compound & space group & case & functional & remark & result & experiment \\
\hline
CaZn2Cu4 & I4/mmm & - & PET-OMAD-S (machine-learned potential) & - & C$_{44}$ 29.29 GPa; VRH Poisson's ratio 0.325; aggregate compressional wave velocity V$_{P}$ 4.471 km s⁻¹; transverse wave speed c$_{T}$ in a polycrystalline solid 2.275 km s⁻¹; θ$_{D}$^el 313.2 K & - \\
CaMgSc$_{4}$In$_{6}$ & #12 & - & HISS & - & calculated band gap 0.00 eV & - \\
VO2 & P63mc & - & BEEF-vdW & - & D(E) averaged from about 0.2 eV below to about 0.2 eV above E$_{F}$ 0.703 states/eV per atom; spin polarization near the Fermi level 99.99 %; largest local magnetic moment (spin contribution) 1.008 μB & - \\
RbNa2CuO2 & I4/mmm & - & DFT-PBEsol & - & low-frequency dielectric constant 14.4 & - \\
InB$_{4}$PSb$_{4}$ & #82 & - & DFT (r2SCAN) & - & average volume per atom 19.1 A^3/atom & - \\
In2GaAsSb2 & P3m1 & -1.5% biaxial strain in the (0001) plane & HSEsol & - & calculated band gap 0.00 eV & - \\
Al2B3N5 & I-4m2 & at 2 GPa & DFT (LDA) & - & calculated lowest direct bandgap 3.248 eV & - \\
Y$_{2}$CN$_{2}$O$_{2}$ & #164 & +2.25% shear strain between [11-20] and [1-100] & DFT (r2SCAN) & without LO-TO splitting & highest optical phonon frequency at Γ 2138 cm^-1 & - \\
Ga$_{2}$In$_{3}$As$_{3}$Sb$_{2}$ & #44 & - & PET-MAD-S 1.6 (machine-learned potential) & without LO-TO splitting & highest optical phonon frequency at Γ 247 cm^-1 & - \\
Si$_{3}$Se$_{4}$ & #55 & -1.6% uniaxial strain along [010] & DFT (r2SCAN) & without LO-TO splitting & highest optical phonon frequency at Γ 385 cm^-1 & - \\
K$_{2}$Cu$_{2}$SSe & #38 & - & r2SCAN+D3(BJ)-ATM & - & low-frequency dielectric constant 7.4 & - \\
ZnCdSi$_{2}$P$_{3}$As & #1 & - & DFT-PBEsol & - & average volume per atom 20.4 A^3/atom & - \\
Ca$_{2}$LaNbO$_{6}$ & #146 & - & MACE-MPA-0 (machine-learned potential) & - & C$_{44}$ 44.13 GPa; VRH Poisson's ratio 0.315; aggregate compressional wave velocity V$_{P}$ 6.136 km s⁻¹; transverse wave speed c$_{T}$ in a polycrystalline solid 3.190 km s⁻¹; θ$_{D}$^el 432.5 K & - \\
HgAt$_{2}$ & #137 & - & PET-MAD-S 1.6+D3(BJ) (machine-learned potential) & - & E$_{form}$ -0.40 eV atom⁻¹ & - \\
Si2STeSe2 & Cm, #8 & - & G0W0+BSE & - & binding energy E$_{bind}$ of the lowest momentum-direct exciton 0.482 eV; refractive index at 589 nm including excitonic effects 2.376 & - \\
YPd & Cmcm & -1.2% uniaxial strain along [010] & MACE-MPA-0 (machine-learned potential) & - & E(ε) − E(0) 0.771 meV atom⁻¹; axial stress under uniaxial loading (tensile positive) -0.890 GPa & - \\
3R-WS2 & R3m & +4.5% shear strain between [11-20] and [0001] & rVV10 & - & frequency of the lowest Γ-point optical mode (negative values denote imaginary frequencies) 278.8 cm^-1 & - \\
Ca$_{4}$Cu$_{4}$As$_{2}$BiSb & #44 & - & r2SCAN+SOC & - & average volume per atom 22.0 A^3/atom & - \\
RbSiH$_{2}$ & #5 & - & mBEEF & - & E$_{form}$ -0.18 eV atom⁻¹ & - \\
CaSbO2Cl & P21/m & +2% biaxial strain in the (001) plane, other dimensions held & DFT (r2SCAN) & - & frequency of the lowest Γ-point optical mode (negative values denote imaginary frequencies) 78.61 cm^-1; average electronic part of the relative permittivity 3.568; n$_{∞}$ (orientational average) 1.889 & - \\
AlNb$_{5}$ & #65 & at 7.5 GPa & MACE-MPA-0 (machine-learned potential) & - & average volume per atom 17.1 A^3/atom & - \\
WNbTi2N2 & P4mm & - & DFT-PBEsol & - & average volume per atom 12.1 A^3/atom & - \\
Sc$_{2}$SiGe & #38 & +3.38% shear strain between [010] and [001] & hybrid DFT (HSE06) & - & calculated band gap 0.00 eV & - \\
wurtzite beryllium monoxide & #186 & - & WC & - & calculated lowest direct bandgap 7.399 eV & band gap 10.6 eV \\